First-principles data

r²SCAN gives BiInAu2Ni (P3m1, No. 156) an atomic volume of 22.7 Å³ per atom.
SevenNet-0 (machine-learned potential) gives TaCrMg2N4 (P2/m, No. 10) ([100] axis strained uniaxially by +0.75%) an atomic volume of 10.4 Å³ per atom.
r2SCAN+D3(BJ) gives ZnGa2SiO6 (P-6m2) an atomic volume of 10.3 Å³ per atom.
EAM (force field) predicts that Ti2CoCuAl4 (R-3m) (+1% biaxial strain in the (11-20) plane) has an atomic volume of 16.2 Å³ per atom.
HSE predicts that InCoCa (Pnma, No. 62) (at a pressure of 0.5 GPa) has an atomic volume of 20.4 Å³ per atom.
MACE-MPA-0 (machine-learned potential) predicts that Sr2HfTiO6 (P4/mmm) has an atomic volume of 13.3 Å³ per atom.
rev-vdW-DF2 gives Ti3Hf3S2Se10 (Cm, No. 8) an atomic volume of 22.8 Å³ per atom.
GGA-PBEsol predicts that AlIrY (P-62m, No. 189) has an atomic volume of 18.7 Å³ per atom.